DFT results

crystal	functional	remark	Zn_Al–V_Al pair migration barrier along [001] [eV]	Zn_Al–V_Al pair migration barrier along [1-20] [eV]	Zn interstitial/interstitialcy migration energy, [001] direction [eV]	Zn interstitial/interstitialcy migration energy, [1-20] direction [eV]
grain boundary diffusion of Zn along the Σ5 (210)[001] symmetric tilt grain boundary in fcc Al	RPBE	the same calculation in r2SCAN missed its lab check	0.41	0.43	0.39	0.64